Computed values

r2SCAN run on HfWN2 in P-6m2, hexagonal finished: V/N = 11 A^3/atom
PBE run on titanium(IV) selenide (TiSe2), Ti-site Bi in a sheet, 8.33% Bi substitution finished: electronic density of states near the Fermi level (within about 0.4 eV) = 0.244 states/eV per atom